Computed values

According to harmonic transition-state theory on rev-vdW-DF2, the reaction CHCOH* → CCOH* + H* on Ru(10-11) (remark: this method missed its lab check on barriers) has a log₁₀ of the forward rate constant k_f (s⁻¹) at 200 °C of 7.3, a log₁₀ of the forward rate constant k_f (s⁻¹) at 300 °C of 8.4, a log₁₀ of the forward rate constant k_f (s⁻¹) at 400 °C of 9.1, a log10 k_b (s⁻¹ per site, unit coverages) at 300 °C of 5.9 and a log₁₀ of the surface reaction probability per collision from the gas phase at 300 °C of 0.0.
According to B3LYP-D4/C-PCM with no outer waters, the monocation [Cd(C6H4N3)(H2O)5]⁺ in water solution (octahedral, singlet, ligand bound by 1 ring N; ligand, in any protonation state: benzotriazole) has an O–H bond length for the most positively charged H of 0.971 Å, a zero-point vibrational energy of 564.4 kJ mol⁻¹ and a CN(Cd) of 6.
According to DFT-r2SCAN, the Σ17 (410)[001] symmetric tilt grain boundary in CsCl-type RuAl (remark: not checked against measurements; a lower structure may exist) has a separation energy per unit area with respect to the crystal's relaxed free surfaces of 3.95 J/m2.
According to r2SCAN+rVV10, one Ar atom in Si40C44H60 model of a-SiC:H at 42 at% H (most favorable site in one cell, center to nearest glass atom 2.26 Å before insertion, shortest contact after insertion 2.44 Å for Ar–H) (remark: not checked against measurements; the glass is a bond-switching model) has an incorporation energy relative to the isolated gas species (negative if bound) of 0.02 eV and a ΔZPE of dissolution of 0.02 eV.
At the r2SCAN ΔSCF on r2SCAN+rVV10 geometries level, a Cl atom (in CH3Cl3Ta; bonded to Ta; accepting an H bond from O; one of 3 alike) of the adsorbed product of the step O-TaCl4* + AlMe3 → O-TaMeCl3* + AlMe2Cl (earlier: TaCl5 binds at O-H and loses Cl as HCl) on α-cristobalite SiO2(101) with 4.9 single silanols per nm² (coverage 0.61 per nm²) (remark: not checked against measurements; the product may have lower forms) shows a ΔBE(Cl 2p3/2) relative to the site-averaged value for Cl bonded to Ta in gas-phase TaCl5 of -0.99 eV, an initial-state part of the Cl 2p3/2 shift (relative to Cl bonded to Ta in gaseous TaCl5, the mean over its unlike such atoms) of -0.41 eV and a final-state (screening) part of the Cl 2p3/2 shift (relative to Cl bonded to Ta in gaseous TaCl5, the mean over its unlike such atoms) of -0.58 eV.
At the rev-vdW-DF2 level, the reaction AlBrI* → AlI* + Br* on Al-terminated Al3Ti(110) (remark: this method puts whole depositions too far uphill) shows a reaction energy with each species adsorbed separately of 0.36 eV.
According to transition-state theory on HSE06-D3(BJ)//r2SCAN+rVV10, the reaction [C4H9O3P]H* + MoOCl4 → [C4H9O3P]MoOCl3* + HCl at a full inhibitor layer of butylphosphonic acid (bound by BuPO3H2 + OH* → PC4H10O3* + H2O; 5.4 per nm²) on amorphous Al2O3 with 7.2 OH per nm² (1.11 nm² cell, gas at 10 Pa) (remark: not checked against measurements; a chelated product may be lower; from a constrained structure, not a true saddle; one patch of a glass that a learned potential made; other bonds change too; the reference layer relaxed to a lower form; the slab has a lower form; the true top may be higher; with estimated vibrations) has a lg(r_net / s⁻¹) per site, competing pathways excluded, T = 250 °C of -10.3, a lg(r_net / s⁻¹) per site, competing pathways excluded, T = 400 °C of -8.1 and a lg(r_net / s⁻¹) per site, competing pathways excluded, T = 550 °C of -6.7.
At the DFT-HSE06 level, a B(Ga) center in indium gallium zinc oxide (No. 160) (ordered model, q = +2, B relaxed off-site) shows a minimum principal value of the onsite force-constant tensor Φ_ii of the boron atom of 22.0 eV/Å², an on-site force constant of B along the intermediate principal axis of 28.2 eV/Å² and an on-site force constant of B along the stiffest direction of 31.8 eV/Å².
At the DFT-r2SCAN level, an O atom (bonded to 4 Ga at 1.97 to 2.12 Å) in amorphous indium gallium zinc oxide with an atomic ratio of In:Ga:Zn = 1:4:1 (quenched structure 2, no defects) (remark: such values missed their lab check; a learned potential made the glass) shows a ¹⁷O NMR quadrupolar coupling parameter C_Q of 4.12 MHz and a quadrupole asymmetry parameter η of 0.34.
At the DFT-r2SCAN level, β-Ga2O3 (C2/m) with Nb on 2.5% of the Ga sites (9.5×10²⁰ cm⁻³) (periodic array of neutral dopants, site beside 6 O, at the undoped r2SCAN lattice, site symmetry m, no spin-orbit coupling) (remark: not checked against measurements; dopant states pin the Fermi level, so the carrier count is an estimate) shows a calculated mean energy of the majority-spin Nb d level in the gap (above the valence band edge) of 2.89 eV, a calculated bottom of the majority-spin Nb d level in the gap (above the valence band edge) of 2.87 eV, a calculated top of the majority-spin Nb d level in the gap (above the valence band edge) of 2.90 eV, a filling of the majority-spin Nb d level in the gap of 100 % and a share on Nb of the majority-spin Nb d level in the gap of 79 %.
According to r2SCAN+rVV10, the reaction Cl* + H* → HCl(g) (recombinative desorption) at the two atoms of one dimer (Ge-Cl and Ge-H) on Ge(001) 2×1 surface without co-adsorbates (2.56 nm² surface cell) (remark: this method missed its lab check on barriers) has a barrier height of 1.64 eV, a reverse activation energy from the adsorbed products of 0.01 eV and an overall energy barrier including desorption (largest rise from any state to a later one) of 1.95 eV.
At the optB88-vdW//rev-vdW-DF2 level, MoO2I2 adsorbed on Mo(110) precovered with 23.2 B per nm² (1.12 nm² cell) (remark: the same calculation in rev-vdW-DF2 missed its lab check on clean surfaces; it may split as it lands; it binds differently on the clean surface) shows a shift in adsorption energy vs. the clean surface (positive if weaker) of 4.42 eV.
At the PBEsol ΔSCF on r2SCAN+rVV10 geometries level, a surface Zr atom (bonded to 6 O, and to Cl of the adsorbate; 0.9 Å below the adsorbate-free surface's top heavy atom) beside the adsorbed product of the step MoO2Cl2 → MoO2Cl* + Cl* on pristine monoclinic ZrO2(-111) (adsorption density 0.75 nm⁻²) (remark: its lab check passed, but had no case like this; its calibration, in a metal, may not carry over; the product may have lower forms; less sure for a transition metal in a compound) shows an E_B(Zr 3d5/2) (adsorbate-free surface E_vac = 0, calibrated to one experimental line) of 186.78 eV.
According to DFT-r2SCAN, defect complex of an oxygen vacancy and an added hydrogen atom near the a-HfO2/a-In3GaZn2O8 heterointerface (2.9 Å into the a-In3GaZn2O8 from interface 1) (remark: one site in one model; includes a wider rearrangement of the stack; a lower structure may be missing; the passivant doesn't stay bonded at the defect; its depth differs with its charge; not checked against measurements) has an E_b(H) referenced to H interstitial 6.3 Å inside a-In3GaZn2O8, bound > 0, E_F = E_V of a-In3GaZn2O8 of -0.02 eV, a binding energy (positive if bound) relative to interstitial H 6.3 Å into the amorphous In3GaZn2O8, Fermi level at mid-gap of amorphous In3GaZn2O8 of -0.02 eV and a hydrogen binding energy with respect to interstitial H 6.3 Å into amorphous In3GaZn2O8 (positive = bound), Fermi level at the conduction-band minimum of amorphous In3GaZn2O8 of -0.02 eV.
According to B2GP-PLYP-D3(BJ)//ωB97X-D3(BJ), cleavage of the Mo(CO)–C2H4 bond in gas-phase Mo(C2H4)(CO) (remark: not checked against measurements; a ground state's spin is unsure) has a bond dissociation energy (BDE) at 0 K of 1.68 eV.
At the RPBE on r2SCAN+rVV10 geometries level, one Ni atom on free-standing graphene with a hexavacancy (one ring removed) (remark: the same calculation in r2SCAN+rVV10 missed its lab check) shows an E_bind at the most favourable binding site, free-atom reference, positive when bound of 6.22 eV and an energy change from an adatom on the pristine sheet to the most stable site of -5.47 eV.
At the DFT-PBEsol level, the band of the in-plane vibration of H bonded to three Co (the higher in wavenumber of 2 such; one mode per cell) at the reacting site after the step EtSH → SEt* + H* (EtSH dissociates at a bond to H) on bare Co(0001) (0.8 nm² cell) (remark: not checked against measurements; the product may have lower forms) shows an infrared intensity I_⊥ (per cell, field perpendicular to the surface plane) of 0.2 km/mol.
At the harmonic transition-state theory on optB88-vdW//rev-vdW-DF2 level, H* + MoBr2* → HBr* + MoBr* on Si-terminated Mo3Si(110) (remark: the same calculation in rev-vdW-DF2 missed its lab check on barriers) shows a log₁₀(k_1/s⁻¹), forward step, per site with θ = 1 for each adsorbed reactant, T = 200 °C of 0.7, a log₁₀(k_1/s⁻¹), forward step, per site with θ = 1 for each adsorbed reactant, T = 300 °C of 3.0, a log₁₀(k_1/s⁻¹), forward step, per site with θ = 1 for each adsorbed reactant, T = 400 °C of 4.6 and a log10 k_b (s⁻¹ per site, unit coverages) at 300 °C of 12.6.
According to r2SCAN+rVV10//rev-vdW-DF2, the surface reaction SiFI2* → SiFI* + I* on the Si-terminated PtSi(011) surface (axes b < a < c) (remark: not checked against measurements) has a reaction energy with each species adsorbed separately of -0.46 eV.
At the ωB97M-V//PBE0-D3(BJ) in PySCF level, the gas-phase reaction CH3C(CH3)C(CH3)CH3 → dmbd + H2 (dmbd: 2,3-dimethylbutadiene) (remark: this method missed its lab check on main-group barriers) shows an activation enthalpy at 298 K (one step) of 262.4 kJ mol⁻¹.
At the optB88-vdW//rev-vdW-DF2 level, the reaction Ni(iPr-dad)* → Ni(CH3CH(CH3)NCHCHNC(CH3)CH3)* + H* on Ni/Si-terminated NiSi(111) (iPr-dad: 1,4-diisopropyl-1,4-diazabutadiene) (remark: this method puts whole depositions too far uphill) shows a reaction energy with each species adsorbed separately of -0.01 eV.
At the RPBE//rev-vdW-DF2 level, N(CH3)2* + SiH* formation from SiHN(CH3)2* on the (210) plane of TiSi with a terminating Si layer (unit cell edges b < c < a) (remark: not checked against measurements) shows a reaction energy with each species adsorbed separately of 0.62 eV.
According to r2SCAN+rVV10, wurtzite GaN co-doped with Mg (8.33% of cation sites) and Zr (8.33% of cation sites) ((0001) film, biaxial strain ε = -2%, one Ga40Mg4Zr4N48 quasirandom cell, no domain walls) (remark: this method missed its lab check) has an effective piezoelectric coefficient d33,f of a clamped film along the film normal of 2.55 pm/V.
At the DFT-r2SCAN level, an In atom (neighbours O at 2.12, 2.13, 2.16, 2.18 and 2.34 Å; H at 1.98 Å; nearest metal In at 3.16 Å; 1.98 Å from the defect) at interstitial H (charge -1; as H on metal; nearest metals In at 2.0 Å, In at 2.0 Å, In at 2.7 Å, In at 3.1 Å and In at 3.2 Å) in amorphous indium zinc oxide with an atomic In:Zn ratio of 5:1 (remark: not checked against measurements; a learned potential made the glass; usually not the lowest form at this charge; includes a lasting rearrangement of the glass; without the cell's charged background, about 0.2 eV higher per unit of positive charge; with the core hole its sign may differ) shows an In 1s binding energy shift in the initial-state approximation, relative to the In mean in the pristine film of 0.26 eV and an In 1s binding energy shift in the initial-state approximation, relative to the same atom without the defect of -0.15 eV.